{"compound": "surface step N2H4* + Cl* → NH2NH* + HCl* on an Mo(321) slab carrying 7.2 preadsorbed Cl atoms per nm²", "system": "periodic surface cell of 1.11 square nanometres", "method": "optB88-vdW//rev-vdW-DF2", "remark": "the same calculation in rev-vdW-DF2 missed its lab check on clean surfaces' barriers; the barrier may be too high, as the path starts above the reactants' lowest state", "E_act vs. separately adsorbed reactants [eV]": 1.79, "reverse barrier referenced to the products adsorbed separately [eV]": 0.31}